The band of the Mo-N stretch of NH2 bonded to Mo (one mode per cell) at the reacting site after the step N-MoF5* + NH3 → N-MoF4(NH2)* + HF (earlier: MoF6 binds at N-H and loses F as HF; one surface proton had also moved) on β-phase Si3N4 (0001) surface with areal densities of 6.0 NH2/nm² and 6.0 NH/nm² (simulation cell of 1.5 nm²) was studied in DFT-PBEsol (remark: the product may have lower forms), where its ⟨d⟩ of the stretching bonds equals 1.932 Å.

Within rev-vdW-DF2, the band of the C-H stretch of CH2 bonded to C and N (mixed with the antisymmetric C-H stretch of CH3 bonded to C; the higher in wavenumber of 2 such; one mode per cell) at the reacting site after the step N-H* + Hf(NEtMe)4 → N-Hf(NEtMe)3* + HNEtMe on alpha-cristobalite SiO2 (101) surface carrying 4.9 × 10¹⁴ NH2/cm² (simulation cell of 1.6 nm²) (remark: one of several forms of this termination; the product may have lower forms) is found to have a ⟨d⟩ of the stretching bonds of 1.102 Å.